{"compound": "FeSi-type MnSi(001) surface", "system": "film 4.5 angstroms in thickness", "method": "GGA-PBEsol", "net spin moment [μB/atom]": 1.11}
{"compound": "CoNiAl2", "space_group": "I4/mmm", "method": "GGA-PBE", "net spin moment [μB/atom]": 0.17}
{"compound": "Co", "space_group": "Fm-3m", "system": "(001) surface, 5.2 Å film", "method": "WC", "net spin moment [μB/atom]": 1.76}
{"compound": "ordered Ti0.5Zr0.5", "system": "slab model of the (100) surface, t_film ≈ 8 Å, surface ∥ parent {11-20}_hex, Ga replacing the outermost Ti", "method": "RPBE", "net spin moment [μB/atom]": 0.18}
{"compound": "MnBi(10-10) surface", "space_group": "P63/mmc", "system": "film 7.3 angstroms in thickness", "method": "GGA-PBEsol", "net spin moment [μB/atom]": 1.77}
{"compound": "NiFe(10-10) surface", "space_group": "R-3m", "system": "film 3.6 angstroms in thickness", "method": "GGA-PBEsol", "net spin moment [μB/atom]": 1.77}
{"compound": "CsCl-type CoTi", "method": "vdW-DF2", "net spin moment [μB/atom]": 0.42}
{"compound": "Co3Ir(0001) surface", "space_group": "P63/mmc", "system": "film 8.2 angstroms in thickness", "method": "r²SCAN+rVV10", "net spin moment [μB/atom]": 1.71}
{"compound": "NiAu", "space_group": "C2/m", "method": "GGA-PBEsol", "net spin moment [μB/atom]": 0.20}
{"compound": "Mn2PtNi9", "space_group": "Cmmm", "method": "GGA-PBEsol", "net spin moment [μB/atom]": 0.94}
{"compound": "Fe3Pt", "system": "slab model of the (111) surface, roughly 9 Å in thickness, outermost Fe sites occupied by Cu", "method": "PW91", "net spin moment [μB/atom]": 1.18}
{"compound": "orthorhombic MnP(001) surface", "space_group": "Pnma", "system": "film 8.8 angstroms in thickness", "method": "LDA", "net spin moment [μB/atom]": 0.93}